AlCsO₂ (Fd-3m) was studied in HSE06@PBE, where its calculated minimum direct energy gap equals 6.229 eV.

Within DFT-r2SCAN, BaCaO₆Zr₂ (I-42m) (at the lattice parameters of BaSrZr₂O₆) is found to have a conduction-band effective mass of 0.90 m_e.

Within DFT (LDA), Al₄CuRu (Cmmm) (biaxial ε_∥ = +2%, (100) plane) is found to have a calculated E_g of 0.00 eV.

Within PET-OMAD-S+D3(BJ) (machine-learned potential), CdZnCl4 (C2/m) (remark: without LO-TO splitting) is found to have a highest-frequency Γ mode without LO–TO splitting of 250 1/cm.

Within DFT-PBE, B₂Fe₂Ga (P6₃/mmc) is found to have a net magnetization of 0.46 μB per atom.

Within DFT-PBE, C₃Ge₅Si₂ (R3m) is found to have a formation energy of 0.49 eV per atom.

Al₂In₃Sb₅ (Imm2) was studied in DFT-r2SCAN, where its density ρ equals 5.102 g/cm³, its mean nearest-neighbour distance equals 2.733 Å, its unit-cell parameter a equals 4.528 Å, its length of lattice vector b equals 22.65 Å, its c-axis lattice parameter equals 6.393 Å and its average distance from the In site to its 4 nearest neighbors equals 2.824 Å.

Ba₂O₆SnTi (Pmm2) (biaxial ε_∥ = +0.5%, (010) plane) was studied in PET-OMat-S (machine-learned potential), where its strain energy equals 0.476 meV per atom and its ⟨σ_∥⟩ (tension positive) equals 1.081 GPa.

Within DFT-PBEsol, Hf₂KO₆Y (P4/mmm) is found to have a formation energy of -3.29 eV per atom.

Within DFT-PBE, Ga₂Pt₂SrTi (Imm2) (under 0.5 GPa pressure) is found to have a unit-cell parameter a of 3.794 Å, a length of lattice vector b of 8.574 Å, a c-axis lattice parameter of 7.358 Å, a density ρ of 9.228 g/cm³ and a mean nearest-neighbour distance of 2.683 Å.

Mg₃Ni₈Pd (P-4m2) was studied in EAM (force field), where its C44 equals 54.34 GPa.

Within DFT-PBE, LaO₆Pb₂Ta (R-3) ([11-20]–[0001] shear strain: +2.4%) is found to have a mean nearest-neighbour distance of 2.167 Å, a shortest Ta–X distance (X in the first shell) of 2.011 Å and a distance from Ta to its farthest first-shell neighbor of 2.027 Å.

AlGaN₂ (Cm) was studied in MACE-MPA-0 (machine-learned potential), where its atomic volume equals 11.2 Å^3/atom.

InSe (P63/mmc) was studied in DFT-r2SCAN (remark: doubtful), where its average band velocity magnitude at E_F equals 6.825 10⁵ m/s.

HI₂K₃ (P4/mmm) (at the lattice parameters of Rb₃HI₂) was studied in PET-OMat-S+D3(BJ) (machine-learned potential) (remark: without LO-TO splitting), where its highest-frequency Γ mode without LO–TO splitting equals 612 1/cm.

Cd₂SSe (Cm) was studied in DFT (LDA), where its conduction-band effective mass equals 0.07 m_e.